First-principles data

r²SCAN+U shifted to the HSE06 gap run on Ni2PdO4 (space group Cmmm) finished: refractive index n along [100] at λ = 589 nm = 2.42, RI at 589 nm (along b) = 2.51, n (E ∥ c, λ = 589 nm) = 2.68
r2SCAN run on TaHfGe (space group I4/mmm, tetragonal) finished: B_0 = 167 GPa